DFT results

initial complex of WH2Cl3 with BH3 on the gas-phase ligand-exchange pathway to WH3Cl2 + BH2Cl, total electron spin 1/2 / ωB97M-V//ωB97X-D3(BJ) (remark: not checked against measurements; a structure keeps a stray imaginary mode; strong spin-orbit coupling is left out) / enthalpy relative to the separated reactants at 298 K: -106.1 kJ mol⁻¹
reactant complex of the gas-phase protolysis Ta((CH3)3CN)(N(CH3)2)3 + HCOOH → Ta((CH3)3CN)(N(CH3)2)2(HCOO) + HN(CH3)2, multiplicity = 1 / PW6B95-D3(BJ)//ωB97X-D3(BJ) (remark: not checked against measurements) / enthalpy relative to the separated reactants at 298 K: -38.0 kJ mol⁻¹
pre-reaction complex of the gas-phase oxidative addition IrH(PF3)3 + CH3OH → IrH2(CH3O)(PF3)3, multiplicity = 1 / r2SCAN-D4//ωB97X-D3(BJ) (remark: not checked against measurements; strong spin-orbit coupling is left out) / enthalpy relative to the separated reactants at 298 K: -39.5 kJ mol⁻¹
pre-reaction complex of the gas-phase oxidative addition Pt(CH3)2 + SiHCl3 → PtH(SiCl3)(CH3)2, multiplicity = 1 / PBE0-D3(BJ)//ωB97X-D3(BJ) (remark: not checked against measurements) / enthalpy relative to the separated reactants at 298 K: -81.6 kJ mol⁻¹
reactant complex of the gas-phase protolysis Co(tmeda)Cl2 + HN(CH3)2 → Co(N(CH3)2)(tmeda)Cl + HCl, quartet; tmeda: tetramethylethylenediamine / PBE0-D3(BJ)//ωB97X-D3(BJ) (remark: not checked against measurements) / enthalpy relative to the separated reactants at 298 K: -58.5 kJ mol⁻¹
the reactant complex of the gas-phase insertion SiH(N(CH3)2)3 + SiF2 → CH3N(CH3)Si(N(CH3)2)(SiHF2)N(CH3)CH3, singlet / PW6B95-D3(BJ)//ωB97X-D3(BJ) (remark: not checked against measurements) / enthalpy relative to the separated reactants at 298 K: -72.2 kJ mol⁻¹
reactant complex of the gas-phase protolysis Hf(N(CH3)2)3Cp + N2H4 → Hf(N(CH3)2)3(NH2NH) + CpH, multiplicity = 1 / r2SCAN-D4//ωB97X-D3(BJ) (remark: not checked against measurements) / enthalpy relative to the separated reactants at 298 K: -39.6 kJ mol⁻¹
the reactant complex of the gas-phase ligand exchange HfH3Cl + AlH3 → HfH4 + AlH2Cl, singlet / PW6B95-D3(BJ)//ωB97X-D3(BJ) (remark: not checked against measurements) / enthalpy relative to the separated reactants at 298 K: -190.7 kJ mol⁻¹
pre-reactive complex for the protonolysis reaction Mo(OH)2F4 + H2O → Mo(OH)3F3 + HF in the gas phase, multiplicity = 1 / PW6B95-D3(BJ)//ωB97X-D3(BJ) (remark: not checked against measurements) / enthalpy relative to the separated reactants at 298 K: -43.7 kJ mol⁻¹
initial complex of SiH2ClCH3 with BH3 on the gas-phase ligand-exchange pathway to SiH3Cl + BH2CH3, multiplicity = 1 / PBE0-D3(BJ)//ωB97X-D3(BJ) (remark: not checked against measurements) / enthalpy relative to the separated reactants at 298 K: -77.9 kJ mol⁻¹
product complex of the gas-phase oxygen transfer Ir(CH2CHCH2)(CO)2 + N2O → IrO(CH2CHCH2)(CO)2 + N2, multiplicity = 1 / ωB97M-V//ωB97X-D3(BJ) (remark: not checked against measurements; spin-contaminated) / enthalpy relative to the separated reactants at 298 K: 54.9 kJ mol⁻¹
reactant complex of the gas-phase abstraction Cu(hfac)(cod) + OH → Cu(cyclo[CH2CH2CHCHCH2CHCHCH])(hfac) + H2O, doublet; cod: 1,5-cyclooctadiene, hfac: hexafluoroacetylacetonate / PW6B95-D3(BJ)//ωB97X-D3(BJ) (remark: not checked against measurements) / enthalpy relative to the separated reactants at 298 K: -143.1 kJ mol⁻¹
pre-reactive complex for the protonolysis reaction Al(CH3)F2 + HF → AlF3 + CH4 in the gas phase, multiplicity = 1 / PBE0-D3(BJ)//ωB97X-D3(BJ) (remark: not checked against measurements) / enthalpy relative to the separated reactants at 298 K: -51.9 kJ mol⁻¹
intermediate in the gas-phase ligand-exchange reaction WO2Cl2 + In(CH3)3 → WO2(CH3)Cl + In(CH3)2Cl, singlet state, reacting bonds present: old W–Cl and new W–C only / ωB97M-V//ωB97X-D3(BJ) (remark: not checked against measurements) / enthalpy relative to the separated reactants at 298 K: -36.8 kJ mol⁻¹
product complex of the gas-phase protolysis Cu(P(CH3)3)Cp + HI → Cu(P(CH3)3)I + CpH, multiplicity = 1 / r2SCAN-D4//ωB97X-D3(BJ) (remark: not checked against measurements) / enthalpy relative to the separated reactants at 298 K: -129.0 kJ mol⁻¹
the product complex of the gas-phase abstraction Cu(acac)2 + O → Cu(CH3C(O)CHC(CH2)O)(acac) + OH, quartet; acac: acetylacetonate / PW6B95-D3(BJ)//ωB97X-D3(BJ) (remark: not checked against measurements) / enthalpy relative to the separated reactants at 298 K: -71.5 kJ mol⁻¹
intermediate of the gas-phase ligand exchange Ni(acac)2 + Al(CH3)3 → Ni(acac)(CH3) + Al(acac)(CH3)2, triplet, with both the old and the new bonds; acac: acetylacetonate / r2SCAN-D4//ωB97X-D3(BJ) (remark: not checked against measurements; a ground state's spin is unsure) / enthalpy relative to the separated reactants at 298 K: -121.0 kJ mol⁻¹
the reactant complex of the gas-phase protolysis Rh(OH)2F4 + H2O → Rh(OH)3F3 + HF, quartet / ωB97M-V//ωB97X-D3(BJ) (remark: not checked against measurements) / enthalpy relative to the separated reactants at 298 K: -59.4 kJ mol⁻¹
product complex of the gas-phase protolysis Hf(N(CH3)2)4 + (CH3)3CNH2 → Hf((CH3)3CNH)(N(CH3)2)3 + HN(CH3)2, multiplicity = 1 / PW6B95-D3(BJ)//ωB97X-D3(BJ) (remark: not checked against measurements) / enthalpy relative to the separated reactants at 298 K: -62.9 kJ mol⁻¹
reactant complex (RC) for ScBr3 + (CH3)2NNH2 → Sc(CH3N(CH3)NH)Br2 + HBr (protolysis, gas phase), multiplicity = 1 / PBE0-D3(BJ)//ωB97X-D3(BJ) (remark: not checked against measurements) / enthalpy relative to the separated reactants at 298 K: -184.5 kJ mol⁻¹
intermediate of the gas-phase ligand exchange Pt(CH2CHCH2)2 + SiH3N(CH3)2 → Pt(CH2CHCH2)(N(CH3)2) + SiH3CH2CHCH2, singlet spin state, old bonds retained alongside the new / ωB97M-V//ωB97X-D3(BJ) (remark: not checked against measurements) / enthalpy relative to the separated reactants at 298 K: 44.2 kJ mol⁻¹
reactant complex of the gas-phase reaction MoCp2 + Si(OH)(NH2)3 → MoH(OSi(NH2)3)Cp2, triplet; second reactant: a molecular model of a silanol on nitride; surface modeled: silicon nitride / ωB97M-V//ωB97X-D3(BJ) (remark: not checked against measurements) / enthalpy relative to the separated reactants at 298 K: -29.6 kJ mol⁻¹
the product complex of the gas-phase ligand exchange RhCl3 + Ga(CH3)3 → Rh(CH3)Cl2 + Ga(CH3)2Cl, singlet / PBE0-D3(BJ)//ωB97X-D3(BJ) (remark: not checked against measurements; a ground state's spin is unsure) / enthalpy relative to the separated reactants at 298 K: -302.9 kJ mol⁻¹
reactant complex of the gas-phase ligand exchange MoH2Cp2 + Al(N(CH3)2)3 → MoH(N(CH3)2)Cp2 + AlH(N(CH3)2)2, multiplicity = 1 / PW6B95-D3(BJ)//ωB97X-D3(BJ) (remark: not checked against measurements) / enthalpy relative to the separated reactants at 298 K: -65.2 kJ mol⁻¹